First-principles data

crystal & case & functional & remark & result \\
\hline
complexation equilibrium [Ga(C$_{2}$H$_{4}$NO$_{2}$)$_{2}$(H$_{2}$O)$_{2}$]⁺ + C$_{2}$H$_{4}$NO$_{2}$⁻ ⇄ [Ga(C$_{2}$H$_{4}$NO$_{2}$)$_{3}$] + 2 H$_{2}$O in water & ligand, in any protonation state: glycinate & r2SCAN-D4/SMD//B3LYP-D4 with no outer waters & the same calculation in ωB97M-V/SMD missed its lab check; the method's mean absolute error on like measurements is 10.1 log units & log10 of the binding constant at 25 °C 16.8 \\
amorphous Ga-Zn oxide (Ga:Zn = 2:1) & O atom (bonded to 2 Ga and 1 Zn; 2.40 Å from the defect) at an O vacancy (charge +2; the missing O was bonded to 2 Ga and 1 Zn; nearest metals Ga at 2.3 Å, Ga at 2.5 Å, Ga at 2.6 Å, Zn at 3.1 Å and Ga at 3.4 Å) & LAK on r2SCAN geometries & such values missed their lab check; a learned potential made the glass & quadrupole coupling C_Q of ¹⁷O 4.94 MHz \\